{"formula": "CoF2 (101) with a FeF2 (101) overlayer", "xc": "r²SCAN+rVV10", "work of separation (WoS) [J/m²]": 1.55, "closest atomic contact across the interface [Å]": 2.06, "interface dipole potential [eV]": -0.158}
{"formula": "BiFe2Sc5", "sg": "P4/mmm", "xc": "DFT (r2SCAN)", "E_f [eV/atom]": -0.20}
{"formula": "Fe(110) on MgO(001) (rock salt structure)", "xc": "r²SCAN+rVV10 with HSE06 band edges", "n-type SBH [eV]": 3.23, "expt.": "Fe on MgO: Schottky barrier for electrons = 3.83 eV (from measured valence offset and MgO gap 7.83 eV, XPS core-level)"}
{"formula": "B6P (10-11) with a fcc Co (110) overlayer", "xc": "r²SCAN+rVV10", "closest atomic contact across the interface [Å]": 2.01, "interface dipole potential [eV]": -0.616}
{"formula": "K2Te (110) with a Co2FeAl (110) overlayer", "xc": "r²SCAN+rVV10", "closest atomic contact across the interface [Å]": 2.78, "interface dipole potential [eV]": 2.55}
{"formula": "SrSnO3 (001) with a KMgF3 (110) overlayer, lattice match 3", "xc": "r²SCAN+rVV10", "work of separation (WoS) [J/m²]": 2.19, "closest atomic contact across the interface [Å]": 1.99, "interface dipole potential [eV]": -0.176}
{"formula": "GeSi2O6", "sg": "C2", "xc": "DFT (r2SCAN)", "mean atomic volume [Å³/atom]": 12.9}
{"formula": "film of MgO (100) on La2O2Se (01-11), lattice match 2", "xc": "r²SCAN+rVV10 with HSE06 band edges", "valence band offset (film relative to the substrate) [eV]": -1.14, "conduction band offset (film relative to the substrate) [eV]": 2.29}
{"formula": "film of BaH2 (011) on CdTe (110)", "xc": "r²SCAN+rVV10 with HSE06 band edges", "valence band offset (film relative to the substrate) [eV]": -1.46, "conduction band offset (film relative to the substrate) [eV]": 1.13}
{"formula": "Al0.6Ta0.4O1.9 on top of GaN", "xc": "r²SCAN with hybrid band edges", "remark": "a learned potential made the glass; this method failed a lab check: barrier for electrons", "electron tunneling barrier [eV]": 2.06}
{"formula": "(11-2) Tc4N surface", "sg": "C2/m", "xc": "DFT (r2SCAN)", "work function Φ [eV]": 4.61}
{"formula": "monolayer BiOBr on Nb2CS2", "xc": "r²SCAN+rVV10", "energy per unit area to separate the interface into unrelaxed slabs [J/m²]": 0.255, "height of the monolayer above the substrate surface [Å]": 3.26, "work function Φ of the contact [eV]": 5.74, "change in vacuum level upon adsorption of the 2D material [eV]": -0.0938}
{"formula": "ZnHf3N", "sg": "Pm-3m", "xc": "DFT (r2SCAN)", "modulus of rigidity (G) [GPa]": 72, "elastic modulus (E) [GPa]": 189}
{"formula": "Sb2Se3 (101) with a BaTe3 (001) overlayer", "xc": "r²SCAN+rVV10", "work of separation (WoS) [J/m²]": 0.288, "closest atomic contact across the interface [Å]": 2.89, "interface dipole potential [eV]": 0.321}
{"formula": "SiO2 (100) (P41212) with an AlF3 (10-14) overlayer, lattice match 2", "xc": "r²SCAN+rVV10", "closest atomic contact across the interface [Å]": 1.65}
{"formula": "Fm-3m Al(111) on F-43m GaSb(110)", "xc": "r²SCAN+rVV10", "closest atomic contact across the interface [Å]": 2.57, "interface dipole potential [eV]": -0.228}